Simulation summary

SevenNet-0 (machine-learned potential) run on Cu₃AgPb₂Te₆ (P1), +3% [001] uniaxial strain, lateral dimensions fixed finished: energy relative to the unstrained cell = 3.784 meV/atom, uniaxial stress, positive in tension = 1.251 GPa
r2SCAN+D3(BJ) run on TeI₄ (I4₁/amd), -1.2% isotropic strain within the (001) plane (remark: doubtful) finished: hole mass (harmonic mean over directions) = 1.499 m_e
r2SCAN+rVV10 run on La2ScInO6 (C2/m) (remark: doubtful) finished: hole mass (harmonic mean over directions) = 1.347 m_e
PBEsol run on Y₃Al₃In₂N₈ (P2/m), at the lattice parameters of Y₃Sc₃In₂N₈ finished: electron effective mass = 0.19 electron masses